Zr3TaNb8 (R3m, #160) (biaxial ε_∥ = +0.5%, (10-10) plane) was studied in HSE, where its calculated energy gap equals 0.0 eV.
Within EAM (force field), FeCo5Pd (R3m, #160) (uniaxial strain ε = -0.8% along [11-20]) is found to have a V/N of 12 Å^3/atom.
Within r²SCAN, CaCoNiSn2 (I-4m2, #119) is found to have a lowest optical phonon frequency at Γ (imaginary shown as negative) of 57.04 cm^-1.
Within PET-OMAD-S+D3(BJ) (machine-learned potential), Be3ZnTe3S (R3m) is found to have a V/N of 21 Å^3/atom.
Within SevenNet-l3i5 (machine-learned potential), Bi5As4Te (Immm) is found to have a V/N of 29 Å^3/atom.
Within r²SCAN, TiMnCoGa (F-43m) (remark: doubtful) is found to have a V/N of 14 Å^3/atom.
Within rVV10, stannous sulfide (P2_1/m, #11) is found to have a ⟨d⟩ from the S site to its 3 NNs of 2.736 Å.
K2PtI3Br (Amm2, #38) was studied in PBE0, where its calculated min. direct gap equals 2.888 eV.
ZrVNi2Si4 (P4mm, #99) was studied in GGA-PBEsol, where its V/N equals 13 Å^3/atom.
LaSO (Cmce, #64) (biaxial ε_∥ = -1.2%, (010) plane) was studied in PBEsol+D3(BJ) (remark: doubtful), where its hole effective mass m_h* harmonically averaged over directions equals 0.933 m_e.
Ba3SrZn3Br14 (P31m, #157) was studied in SevenNet-l3i5 (machine-learned potential) (remark: without LO-TO splitting), where its highest-frequency Γ mode without LO–TO splitting equals 185 cm^-1.
Within HSE12s, Pd3Se4 (C2/m, #12) is found to have a V/N of 19 Å^3/atom.
Within PET-MAD-S 1.6 (machine-learned potential), Bi3InS6 (Cmc2_1, #36) (remark: without LO-TO splitting) is found to have a highest-frequency Γ mode without LO–TO splitting of 329 cm^-1.
Co4Pt3Ni3 (P3m1, #156) was studied in PET-OMat-S (machine-learned potential), where its G_VRH equals 78.59 GPa, its VRH Young's modulus equals 209.2 GPa, its elastic constant C11 equals 360.1 GPa, its elastic constant C12 equals 155.3 GPa, its elastic constant C13 equals 126.6 GPa and its elastic constant C33 equals 327.8 GPa.
Within MACE-MPA-0 (machine-learned potential), YbRuIn2 (Cmcm, #63) is found to have a V/N of 22 Å^3/atom.
orthorhombic LiVPO5 was studied in GGA-PBEsol, where its largest local spin magnetic moment μ_spin equals 0.967 μB.
Mg2NF (I4_1/amd, #141) was studied in DFT-LDA (remark: doubtful: it includes the strain energy of another functional's geometry), where its ΔE_f equals -2.1 eV per atom.
CoCuSn3 (P63mc) was studied in vdW-DF-C09, where its density of states within about 0.2 eV of the Fermi energy equals 0.439 states/eV per atom.
germanium disulphide (I-42d, #122) (biaxial ε_∥ = -1%, (100) plane) was studied in HSE, where its c-axis lattice parameter equals 8.923 Å, its density ρ equals 3.115 g cm⁻³, its average nearest-neighbor distance equals 2.222 Å, its shortest center-to-vertex distance in the Ge coordination polyhedron equals 2.221 Å, its longest Ge bond length in the first coordination shell equals 2.224 Å and its out-of-plane strain normal to (100) equals 0.481 %. When unstrained GeS2 (II, I-42d) is measured, a = 5.48, c = 9.14 Å. When unstrained GeS2 (orthorhombic, Fdd2) is measured, the density is 2.94 g/cm³ (287 K).
Within M06-HF, Cu4InGaAl2S8 (Amm2) is found to have a calculated min. direct gap of 7.840 eV and a median of the energy distribution of optical transitions of 13.44 eV.
AuCuFe2O4 (P-6m2) (+1.2% biaxial strain in the (0001) plane) was studied in r²SCAN, where its V/N equals 12 Å^3/atom.
Within WC, FePtCu (Imm2, #44) (magnetic configuration: parallel) is found to have a V/N of 13 Å^3/atom.
Ce2IrGe (P2_1/m, #11) was studied in GGA-PBEsol, where its ΔE_f equals -0.7 eV per atom.
Within PBE+U, Sr5MoCr4O15 (P1, #1) is found to have a largest local spin magnetic moment μ_spin of 2.830 μB.